{"compound": "SrSc4Ni5(110) slab", "space_group": "P4/mmm", "system": "4.5 Å film", "method": "HSE06", "theoretical band gap [eV]": 0.0}
{"compound": "Ir", "space_group": "P6_3/mmc", "lab value": "Ir (fcc, Fm-3m): band gap = 0 eV (a metal, no gap)", "method": "HSE06", "theoretical band gap [eV]": 0.0}
{"compound": "LaBiO2Te", "space_group": "I4mm", "method": "WC", "theoretical band gap [eV]": 0.8}
{"compound": "PbS(010) slab", "space_group": "P2_1/m", "system": "4.0 Å film", "lab value": "bulk PbS (Fm-3m): band gap = 0.4 eV (298 K)", "method": "PBEsol", "theoretical band gap [eV]": 1.6}